First-principles data

r²SCAN, of the electrons alone, at long wavelengths gives calcium metagermanate perovskite (#62) an index of refraction (n) of 2.019 and an optical birefringence of 0.008.